| Crystal | Space group | System | Theory | Remark | Result |
|---|---|---|---|---|---|
| gaseous SnCl2(NH3)⁻ | - | doublet, in loosely held pieces, anion of: amminedichlorotin | ωB97X-D3(BJ) | - | net Hirshfeld charge on the Sn atom -0.12 e; Hirshfeld partial charge on each chlorine atom -0.40 e; Hirshfeld atomic spin population of tin 0.87; Hirshfeld spin population ρ_spin of each Cl 0.05 |
| hydroxylated wurtzite ZnO(10-10), with 3.0 terminal OH, 3.0 bridging OH and 3.0 H2O per nm² | - | reaction O-H* + ZrCl4 → O-ZrCl3* + HCl (first ligand exchange), 1.34 nm² cell | transition-state theory on ωB97M-V//r²SCAN+rVV10 | r2SCAN+rVV10 missed its lab check on barriers; other bonds change too; the saddle may be that of another motion | base-10 logarithm of the rate constant (s⁻¹) at 100 °C, with the adsorbed state as the initial state -6.3; base-10 logarithm of the rate constant (s⁻¹) at 200 °C, with the adsorbed state as the initial state -2.5; base-10 logarithm of the rate constant (s⁻¹) at 300 °C, with the adsorbed state as the initial state 0.0; base-10 logarithm of the rate constant (s⁻¹) at 400 °C, with the adsorbed state as the initial state 1.8 |
| interfacial Mn in the Mo(110)/SiO₂(0001) coincidence interface (crystalline SiO₂, α-quartz structure, O-terminated) | - | one solute per 1.19 nm² of interface, lattice-matched at 17:6 surface cells with a 4.7° twist, mismatch strain of -0.9% and -4.3% taken up by SiO₂ | GGA-PBEsol | not checked against measurements; an idealized interface, with no sites tried inside the SiO2; the partner has distorted | solute binding energy at the most stable site relative to a substitutional site in bulk Mo, negative if bound -0.63 eV |
| clean Cu(111) | - | band of the antisymmetric C-H stretch of CH2 bonded to C and S (mixed with the antisymmetric C-H stretch of CH3 bonded to C; one mode per cell) at the reacting site after the step EtSH → SEt* + H* (EtSH dissociates at a bond to H), computational cell 0.9 nm² in area | r²SCAN+rVV10 | such values missed their lab check in r2SCAN+rVV10; the product may have lower forms | harmonic frequency 3076 cm^-1; anharmonic vibrational frequency in the Morse approximation 2945 cm^-1; harmonic freq. (deuterated, H → D) 2276 cm^-1 |
| diamond cubic elemental silicon | Fd3̄m, cubic | tellurium-vacancy complex, charge -2, atom: Si with 3 Si at 2.35 to 2.37 Å and 1 Te at 2.86 Å, 2.3 Å from the defect | r²SCAN ΔSCF | such values missed their lab check; one k-point can split like atoms by about 0.3 eV; the frozen core may make Si's shifts 10 to 20% too large; less sure, as charge may have moved towards the hole | Si 2p core-level shift relative to the perfect crystal -0.99 eV; ΔEB(Si 2p) due to final-state effects (vs. the pristine host) -0.29 eV |
| gas-phase dissociative ionization e⁻ + InH(NMe2)2 → In(NMe2)2 + H⁺ + 2 e⁻ | - | - | PBE0-D3(BJ)//ωB97X-D3(BJ) | not checked against measurements | thermochemical threshold Eth(0 K) 16.43 eV |
| amorphous-phase Y₂O₃ | - | reaction Y-O + HF → Y-F + H-O of one molecule with one Y-O bond, one reaction site selected for a low transition state, bond length 3.91 Å, 5 O on the attacked Y, 3 Y on the leaving O, angles to that bond at O of 81°, 89° and 136° | r²SCAN+rVV10 | a learned potential made the glass; other bonds change too; the molecule falls apart with no barrier; the attacked bond doesn't fully break; counted from a lower form of the glass | ΔZPE of reaction (vs. free molecule + bare glass) 0.10 eV |
| amorphous In-Ga-Zn oxide (In:Ga:Zn = 1:3:6) | - | O atom (bonded to 1 Ga and 2 Zn; to 1 Ga and 3 Zn without the defect; 2.98 Å from the defect) at interstitial H (charge +1; as a hydroxyl; nearest metals Zn at 2.4 Å, Ga at 2.5 Å, Zn at 2.6 Å, Zn at 2.8 Å and Zn at 2.9 Å) | r²SCAN | not checked against measurements; a learned potential made the glass; without the cell's charged background, about 0.2 eV higher per unit of positive charge; with the core hole its sign may differ | O 1s XPS binding energy shift (initial-state approximation) referenced to the mean of all O sites in the defect-free film 0.04 eV; O 1s binding energy shift in the initial-state approximation, relative to the same atom without the defect 0.03 eV |